PBEsol on r²SCAN+rVV10 geometries gives a free-standing (-111) film of 2 cation layers cut from monoclinic (P21/c) ZrO2 (with 4 H2O taken up on each face per 44 Å² cell) (remark: not checked against measurements; some molecules are loosely bound and turn easily; sensitive to the arrangement of H) a magnitude of the vacuum-level step across the film of 0.00 eV.
r²SCAN on r²SCAN+rVV10 geometries gives a free-standing (-101) film of 8 cation layers cut from monoclinic (P21/c) Hf0.5Zr0.5O2 (Hf and Zr in alternate planes, with 3 HCl taken up on each face per 35 Å² cell) (remark: not checked against measurements; sensitive to the arrangement of H) a magnitude of the vacuum-level step across the film of 0.01 eV.
PBEsol on r²SCAN+rVV10 geometries predicts that a free-standing brookite TiO<sub>2</sub> nanosheet with (001) faces and 6 cation layers (2 adsorbed HCl per face per 50 Å² surface unit cell, indices based on a 9.2 × 5.4 × 5.1 Å unit cell) (remark: not checked against measurements; sensitive to the arrangement of H) has a magnitude of the vacuum-level step across the film of 0.00 eV.
r²SCAN on r²SCAN+rVV10 geometries gives a free-standing (111) film of 5 cation layers cut from monoclinic (P21/c) HfO2 (with 1 HF taken up on each face per 49 Å² cell) (remark: not checked against measurements; sensitive to the arrangement of H) a magnitude of the vacuum-level step across the film of 0.00 eV.